Calculated properties

We ran r2SCAN meta-GGA on the Sc-Ti-Pt compound ScTiPt2 in P-1, No. 2 and found that its volume is 17.1 Å³ per atom.
We ran r2SCAN meta-GGA on a (105)-oriented surface of Fe-Co-Rh compound Fe6CoRh2 in I4/mmm, No. 139 and found that its surface energy is 2.58 J/m².
When potassium iron molybdenum oxide (KFeMoO5) in Pnna, No. 52 is calculated with r2SCAN meta-GGA, the largest atomic moment is 3.46 μB, the magnetisation is 0.00 T and the lead of parallel spins over the best other order is -375.9 meV per magnetic atom.
We ran r2SCAN meta-GGA on zinc aluminum selenide (ZnAl2Se4) in I4122, No. 98 and found that its shear modulus is 12 GPa and its Young's modulus is 30 GPa.